Task: estimate the LDA result for LaOsH₆ [No. 166] (in the ThOsH₆ lattice).
Answer: DOS within ~0.2 eV of EF 0.595 states/eV per atom, near-EF spin polarization -18.64 % and maximum atom-resolved spin moment 0.506 Bohr magnetons

Q: What does LDA+SOC give for InAlBSb3 [P3m1]?
A: The DOS within ~0.2 eV of EF is 0.092 states/eV per atom.

Q: What does HSE06 give for Ga₂AsBi [No. 160]?
A: The DOS within ~0.2 eV of EF is 0.038 states/eV per atom.

Task: estimate the HSE06 result for NiCuAl [No. 63].
Answer: DOS within ~0.2 eV of EF 0.214 states/eV per atom

Task: estimate the HSE06 result for Pt₅Al [No. 123].
Answer: DOS within ~0.2 eV of EF 0.760 states/eV per atom, polycrystalline shear modulus in the Voigt-Reuss-Hill approximation 48.92 GPa, Hill-averaged Young's modulus 137.8 GPa, single-crystal elastic constant C11 393.4 GPa, single-crystal elastic constant C12 136.0 GPa and single-crystal elastic constant C13 219.2 GPa

Task: estimate the PBEsol result for Y3Pt2Zn [P4/mmm] (on the lattice of Y3Co2Zn).
Answer: DOS within ~0.2 eV of EF 0.669 states/eV per atom

Q: What does HISS+SOC give for Zn₅Si [No. 189]?
A: The DOS within ~0.2 eV of EF is 0.238 states/eV per atom.

Task: estimate the r2SCAN result for La₄Sc [No. 166].
Answer: DOS within ~0.2 eV of EF 1.501 states/eV per atom

Q: What does HSE06 give for Mg3RhCu2 [P4/mmm]?
A: The DOS within ~0.2 eV of EF is 0.264 states/eV per atom.

Task: estimate the SOGGA result for InSn [No. 141].
Answer: DOS within ~0.2 eV of EF 0.473 states/eV per atom and average electron speed at the Fermi level 12.21 10⁵ m/s

Task: estimate the HISS result for Ni3In [P63/mmc] (+4.5% biaxial strain in the (11-20) plane) (remark: doubtful: the cell isn't fully relaxed).
Answer: DOS within ~0.2 eV of EF 0.325 states/eV per atom, near-EF spin polarization -6.36 %, maximum atom-resolved spin moment 0.970 Bohr magnetons, energy relative to the unstrained structure 59.39 meV per atom and mean biaxial stress (tension positive) 8.391 GPa

Task: estimate the vdW-DF-C09 result for AuInSn [No. 129].
Answer: DOS within ~0.2 eV of EF 0.381 states/eV per atom

Q: What does SOGGA11 give for Rh₂Ni₄In₂BC [No. 139]?
A: The DOS within ~0.2 eV of EF is 0.722 states/eV per atom.

Task: estimate the r2SCAN result for Sc₂GaP [No. 166].
Answer: DOS within ~0.2 eV of EF 0.398 states/eV per atom, average electron speed at the Fermi level 5.747 10⁵ m/s, ħω_p (directional average) 4.437 eV, in-plane Drude plasma frequency 4.716 eV, Drude ħω_p (c-axis component) 3.819 eV and (ρλ)_avg over directions 15.72 10⁻¹⁶ Ω m²

Task: estimate the LDA (VWN) result for TaNbMoSi₆ [No. 3].
Answer: DOS within ~0.2 eV of EF 0.312 states/eV per atom

Q: What does PBEsol give for TaPdS₂ [No. 187]?
A: The DOS within ~0.2 eV of EF is 0.501 states/eV per atom, the average electron speed at the Fermi level is 3.655 10⁵ m/s, the polycrystalline shear modulus in the Voigt-Reuss-Hill approximation is 51.46 GPa, the Hill-averaged Young's modulus is 136.2 GPa, the single-crystal elastic constant C11 is 178.6 GPa and the single-crystal elastic constant C12 is 54.25 GPa.

Q: What does PBEsol give for Ag₂HgSbTe₄ [No. 121]?
A: The DOS within ~0.2 eV of EF is 0.436 states/eV per atom, the polycrystalline shear modulus in the Voigt-Reuss-Hill approximation is 8.30 GPa, the Hill-averaged Young's modulus is 23.43 GPa, the single-crystal elastic constant C11 is 54.34 GPa, the single-crystal elastic constant C12 is 40.35 GPa and the single-crystal elastic constant C13 is 39.81 GPa.

Task: estimate the optPBE-vdW result for Pt₂CuIn [No. 65].
Answer: DOS within ~0.2 eV of EF 0.302 states/eV per atom, average electron speed at the Fermi level 7.948 10⁵ m/s, ħω_p (directional average) 5.836 eV and (ρλ)_avg over directions 12.38 10⁻¹⁶ Ω m²

Task: estimate the BEEF-vdW result for YNiRh [No. 187] (remark: doubtful: the average over energy may be far from the value at the Fermi level itself, and can even change the other way).
Answer: DOS within ~0.2 eV of EF 0.451 states/eV per atom

Task: estimate the r²SCAN+D3(BJ) result for Ta₂Ti₃C₂N₃ [No. 187].
Answer: DOS within ~0.2 eV of EF 0.423 states/eV per atom, near-EF spin polarization 14.06 % and maximum atom-resolved spin moment 0.593 Bohr magnetons

Task: estimate the mBEEF result for ScMn₂Si₂ [No. 139].
Answer: DOS within ~0.2 eV of EF 0.544 states/eV per atom, near-EF spin polarization -27.59 % and maximum atom-resolved spin moment 2.447 Bohr magnetons

Q: What does HSE06 give for ScNb₂Mn₃ [No. 123] (remark: doubtful: the run may have ended in a false, metastable or unconverged electronic or spin state)?
A: The DOS within ~0.2 eV of EF is 0.448 states/eV per atom, the near-EF spin polarization is -42.81 % and the maximum atom-resolved spin moment is 4.105 Bohr magnetons.

Q: What does r²SCAN+rVV10 give for Pd₃Bi [No. 59] (in the Pd₃Sn lattice)?
A: The DOS within ~0.2 eV of EF is 0.507 states/eV per atom.

Q: What does v2-sregTM give for Fe₃GaAl₂ [No. 123] (biaxially strained by -1.2% in the (001) plane)?
A: The DOS within ~0.2 eV of EF is 1.038 states/eV per atom, the near-EF spin polarization is -75.24 % and the maximum atom-resolved spin moment is 0.804 Bohr magnetons.

Task: estimate the AM05 result for YScNi4Ga2 [P-6m2].
Answer: DOS within ~0.2 eV of EF 0.626 states/eV per atom

Q: What does HSEsol+SOC give for MgZrPdGa [No. 216]?
A: The DOS within ~0.2 eV of EF is 0.342 states/eV per atom and the average electron speed at the Fermi level is 6.780 10⁵ m/s.

Q: What does r2SCAN give for Ga₃AlNSb₃ [No. 8]?
A: The DOS within ~0.2 eV of EF is 0.157 states/eV per atom.

Task: estimate the r2SCAN result for VRuNi₂ [No. 123].
Answer: DOS within ~0.2 eV of EF 0.917 states/eV per atom and average electron speed at the Fermi level 2.358 10⁵ m/s

Task: estimate the r2SCAN result for ZrTiAg₂Si₄ [No. 99].
Answer: DOS within ~0.2 eV of EF 0.384 states/eV per atom

Q: What does HSE06 give for Zr₂TaNbGe₂ [No. 71] (biaxially strained by +1.5% in the (001) plane)?
A: The DOS within ~0.2 eV of EF is 0.372 states/eV per atom, the energy relative to the unstrained structure is 8.461 meV per atom and the mean biaxial stress (tension positive) is 4.758 GPa.

Q: What does PBEsol give for tantalum monoboride (TaB) [No. 63] (biaxially strained by +1.6% in the (001) plane)?
A: The DOS within ~0.2 eV of EF is 0.227 states/eV per atom, the average electron speed at the Fermi level is 6.339 10⁵ m/s, the energy relative to the unstrained structure is 10.56 meV per atom and the mean biaxial stress (tension positive) is 9.216 GPa.

Task: estimate the TM result for VCo₂Zn [No. 225].
Answer: DOS within ~0.2 eV of EF 0.611 states/eV per atom, average electron speed at the Fermi level 1.961 10⁵ m/s, near-EF spin polarization 88.67 % and maximum atom-resolved spin moment 0.624 Bohr magnetons